Simulation summary

crystal, space group, functional, remark, result
Ti₃TaAl₄, C2/m, PET-OMAD-S (machine-learned potential), -, G_Hill 68.09 GPa; VRH Young's modulus 170.9 GPa; Poisson's ratio (Hill) 0.255; polycrystalline longitudinal elastic wave velocity vl 6.050 km/s; transverse elastic wave velocity in the polycrystal 3.469 km/s; Debye characteristic temperature from elastic data 456.6 K
MnHgSeTe, Cm, DFT (PBEsol), -, G_Hill 11.64 GPa; VRH Young's modulus 32.12 GPa; largest local magnetic moment (spin contribution) 4.189 μB; Poisson's ratio (Hill) 0.379; polycrystalline longitudinal elastic wave velocity vl 2.990 km/s; transverse elastic wave velocity in the polycrystal 1.320 km/s
tetragonal SiS2, I-42d, PET-OMAD-S (machine-learned potential), -, G_Hill 14.93 GPa; VRH Young's modulus 37.04 GPa; elastic constant C11 49.49 GPa; elastic constant C12 -5.23 GPa; elastic constant C13 26.58 GPa; elastic constant C33 46.04 GPa
Sc₂GeS₄, R-3m, PET-OMat-S+D3(BJ) (machine-learned potential), -, G_Hill 13.21 GPa; VRH Young's modulus 35.12 GPa; elastic constant C11 88.26 GPa; elastic constant C12 36.44 GPa; elastic constant C13 11.58 GPa; elastic constant C33 42.84 GPa
HgZn₃Se₂Te₂, R3m, DFT (PBEsol), -, G_Hill 20.42 GPa; VRH Young's modulus 54.17 GPa; elastic constant C11 80.87 GPa; elastic constant C12 36.18 GPa; elastic constant C13 34.27 GPa; elastic constant C33 97.45 GPa
TlCdFI2, P21/m, r2SCAN+rVV10, doubtful: it relaxed to a cell whose proportions differ from the given one's by over 8%, G_Hill 4.89 GPa; VRH Young's modulus 12.78 GPa; Poisson's ratio (Hill) 0.306
AlBiSe, P2₁/m, DFT-LDA, -, G_Hill 12.15 GPa; VRH Young's modulus 30.43 GPa; Poisson's ratio (Hill) 0.253
Hf₆CNO, P312, MACE-MPA-0 (machine-learned potential), -, "G_Hill 91.02 GPa; VRH Young's modulus 235.4 GPa; Γ-point frequency of the computational cell's topmost phonon branch 494.4 1/cm; energy of mixing ΔE_mix (reference states: Hf₆N₂O and Hf₆C₂O, both in space group P-31m) 1.754 meV atom⁻¹; Poisson's ratio (Hill) 0.293; polycrystalline longitudinal elastic wave velocity vl 4.865 km/s"
MgZrAuPd, F-43m, EAM (force field), -, G_Hill 28.49 GPa; VRH Young's modulus 79.63 GPa; elastic constant C11 139.7 GPa; elastic constant C12 124.5 GPa; elastic constant C44 63.12 GPa; Poisson's ratio (Hill) 0.398
NiCu₂Al, P4/mmm, PET-OMAD-S (machine-learned potential), -, G_Hill 65.15 GPa; VRH Young's modulus 171.3 GPa; elastic constant C11 199.3 GPa; elastic constant C12 143.0 GPa; elastic constant C13 123.5 GPa; elastic constant C33 207.0 GPa
YZrIn4, F-43m, PET-MAD-S 1.6 (machine-learned potential), -, G_Hill 34.61 GPa; VRH Young's modulus 89.27 GPa; elastic constant C11 122.0 GPa; elastic constant C12 45.19 GPa; elastic constant C44 32.29 GPa; Poisson's ratio (Hill) 0.290
K₅H₄Cl, Immm, SOGGA, -, G_Hill 10.35 GPa; VRH Young's modulus 25.31 GPa; Poisson's ratio (Hill) 0.222; polycrystalline longitudinal elastic wave velocity vl 4.247 km/s; transverse elastic wave velocity in the polycrystal 2.538 km/s
Cs₂KCo₃Se₆, C2/m, DFT (PBEsol), -, "G_Hill 32.99 GPa; VRH Young's modulus 83.37 GPa; Γ-point frequency of the computational cell's topmost phonon branch 267.9 1/cm; energy of mixing ΔE_mix (reference states: KCoSe₂ and CsCoSe₂, both in space group R-3m) 6.922 meV atom⁻¹; Poisson's ratio (Hill) 0.264; polycrystalline longitudinal elastic wave velocity vl 4.141 km/s"
KRhSe₂, R-3m, MACE-MPA-0 (machine-learned potential), -, G_Hill 25.84 GPa; VRH Young's modulus 66.50 GPa; elastic constant C11 103.8 GPa; elastic constant C12 36.39 GPa; elastic constant C13 31.33 GPa; elastic constant C33 71.36 GPa
YRuGa, P-62m, PET-OMat-S (machine-learned potential), -, G_Hill 42.11 GPa; VRH Young's modulus 112.3 GPa; elastic constant C11 163.6 GPa; elastic constant C12 93.64 GPa; elastic constant C13 88.02 GPa; elastic constant C33 148.0 GPa
Cr₄AlInB₄, C2/m, SevenNet-l3i5 (machine-learned potential), -, "G_Hill 86.45 GPa; VRH Young's modulus 225.2 GPa; Γ-point frequency of the computational cell's topmost phonon branch 966.3 1/cm; energy of mixing ΔE_mix (reference states: Cr₂AlB₂ and Cr₂InB₂, both in space group Cmmm) 34.41 meV atom⁻¹; Poisson's ratio (Hill) 0.302; polycrystalline longitudinal elastic wave velocity vl 6.957 km/s"
K₂Ca₂BiAs, P4mm, MACE-MPA-0+D3(BJ) (machine-learned potential), -, G_Hill 13.15 GPa; VRH Young's modulus 33.92 GPa; elastic constant C11 50.95 GPa; elastic constant C12 12.92 GPa; elastic constant C13 18.42 GPa; elastic constant C33 40.46 GPa
Co₄Al₂InGe, Pmmm, PET-OMat-S (machine-learned potential), -, "G_Hill 58.52 GPa; VRH Young's modulus 155.9 GPa; Γ-point frequency of the computational cell's topmost phonon branch 312.0 1/cm; energy of mixing ΔE_mix (reference states: Co₄Al₃Ge and Co₄In₃Ge, both in space group Pmmm) 36.56 meV atom⁻¹; Poisson's ratio (Hill) 0.332; polycrystalline longitudinal elastic wave velocity vl 5.468 km/s"
V₂MoAu, P4/nmm, MACE-MPA-0 (machine-learned potential), -, G_Hill 55.26 GPa; VRH Young's modulus 152.1 GPa; elastic constant C11 319.4 GPa; elastic constant C12 153.1 GPa; elastic constant C13 161.0 GPa; elastic constant C33 257.2 GPa
K₅CuSbAs, R3m, PET-MAD-S 1.6 (machine-learned potential), -, G_Hill 9.63 GPa; VRH Young's modulus 24.72 GPa; elastic constant C11 35.95 GPa; elastic constant C12 14.99 GPa; elastic constant C13 4.95 GPa; elastic constant C33 49.89 GPa
InGaBP₃, Imm2, DFT (PBEsol), -, G_Hill 52.33 GPa; VRH Young's modulus 132.6 GPa; Poisson's ratio (Hill) 0.267; Vickers hardness (empirical model) 7.902 GPa; polycrystalline longitudinal elastic wave velocity vl 6.168 km/s
Ni₂AuAl, P4/mmm, DFT (PBEsol), -, G_Hill 89.28 GPa; VRH Young's modulus 232.1 GPa; elastic constant C11 281.7 GPa; elastic constant C12 130.4 GPa; elastic constant C13 162.6 GPa; elastic constant C33 266.6 GPa
KNaLiP, R3m, PET-OMat-S (machine-learned potential), -, G_Hill 10.70 GPa; VRH Young's modulus 26.53 GPa; elastic constant C11 46.94 GPa; elastic constant C12 10.83 GPa; elastic constant C13 5.52 GPa; elastic constant C33 24.56 GPa
Sr₂AuAs, R-3m, MACE-MPA-0 (machine-learned potential), -, G_Hill 12.70 GPa; VRH Young's modulus 33.55 GPa; elastic constant C11 58.19 GPa; elastic constant C12 21.93 GPa; elastic constant C13 25.03 GPa; elastic constant C33 32.43 GPa
Cd₂ZnS₂Te, P3m1, PET-OMAD-S (machine-learned potential), -, G_Hill 18.26 GPa; VRH Young's modulus 49.17 GPa; elastic constant C11 77.15 GPa; elastic constant C12 38.39 GPa; elastic constant C13 37.66 GPa; elastic constant C33 101.5 GPa
TaTi3C2N2, P4/mmm, SevenNet-0 (machine-learned potential), -, G_Hill 138.6 GPa; VRH Young's modulus 355.1 GPa; elastic constant C11 549.0 GPa; elastic constant C12 143.1 GPa; elastic constant C13 134.1 GPa; elastic constant C33 512.6 GPa
In₃Ga₂P₂Bi₃, C2, PET-MAD-S 1.6 (machine-learned potential), -, G_Hill 24.82 GPa; VRH Young's modulus 62.98 GPa; Poisson's ratio (Hill) 0.269; polycrystalline longitudinal elastic wave velocity vl 3.490 km/s; transverse elastic wave velocity in the polycrystal 1.963 km/s; Debye characteristic temperature from elastic data 208.7 K
Cu₂InGaTe₄, I-42m, PET-OMat-S (machine-learned potential), -, G_Hill 20.19 GPa; VRH Young's modulus 52.75 GPa; elastic constant C11 62.90 GPa; elastic constant C12 37.04 GPa; elastic constant C13 37.27 GPa; elastic constant C33 59.63 GPa
TaPd₂Cu, I4/mmm, PET-OMat-S (machine-learned potential), -, G_Hill 76.06 GPa; VRH Young's modulus 204.0 GPa; elastic constant C11 257.8 GPa; elastic constant C12 204.6 GPa; elastic constant C13 168.7 GPa; elastic constant C33 326.9 GPa
SrRuCoAs₂, I-4m2, MACE-MPA-0 (machine-learned potential), -, G_Hill 33.44 GPa; VRH Young's modulus 87.80 GPa; elastic constant C11 149.9 GPa; elastic constant C12 56.29 GPa; elastic constant C13 59.62 GPa; elastic constant C33 82.98 GPa
chalcopyrite ZnGeN₂, -, PET-OMat-S (machine-learned potential), -, G_Hill 94.85 GPa; VRH Young's modulus 237.1 GPa; elastic constant C11 238.6 GPa; elastic constant C12 112.0 GPa; elastic constant C13 123.2 GPa; elastic constant C33 229.3 GPa
Ga3AlP3N, R3m, PET-OMat-S (machine-learned potential), -, G_Hill 49.52 GPa; VRH Young's modulus 125.0 GPa; elastic constant C11 153.0 GPa; elastic constant C12 58.13 GPa; elastic constant C13 42.01 GPa; elastic constant C33 198.2 GPa